First-principles data

We ran DFT-PBEsol on wurtzite ZnO with Ca on 25% of the cation sites ((0001) film at -2% biaxial strain, one quasi-random Zn36Ca12O48 cell) (remark: not checked against measurements) and found that its static permittivity perpendicular to c (at fixed strain) is 8.86 and its static permittivity along c (at fixed strain) is 10.04.